First-principles data

SrAg2Ge2 in I4/mmm | r²SCAN | mean coefficient of linear thermal expansion at 100 K 14.8 ppm/°C | mean coefficient of linear thermal expansion at 200 K 17.6 ppm/°C | mean coefficient of linear thermal expansion at 300 K 18.3 ppm/°C | mean coefficient of linear thermal expansion at 400 K 18.5 ppm/°C | mean coefficient of linear thermal expansion at 500 K 18.7 ppm/°C | mean coefficient of linear thermal expansion at 700 K 18.8 ppm/°C
ordered Hg<sub>0.5</sub>Cd<sub>0.5</sub>Te<sub>0.5</sub>S<sub>0.5</sub> in R3m, n-type carriers | HSE06 + SOC | Seebeck coefficient (1e+18 cm⁻³ doping, 600 K) -44 uV/K | Seebeck coefficient (1e+19 cm⁻³ doping, 600 K) -93 uV/K
NaNd<sub>3</sub>GeS<sub>7</sub> in P6<sub>3</sub> | r²SCAN | rms thermal displacement of Na atoms parallel to c at 298 K 0.097 Å | rms displacement of Na perpendicular to c at 298 K 0.098 Å | rms thermal displacement of Nd atoms parallel to c at 298 K 0.090 Å | rms displacement of Nd perpendicular to c at 298 K 0.085 Å | rms thermal displacement of Ge atoms parallel to c at 298 K 0.074 Å | rms displacement of Ge perpendicular to c at 298 K 0.088 Å
half-Heusler ZrRuTe | r²SCAN | ΔH<sub>f</sub> -0.83 eV atom⁻¹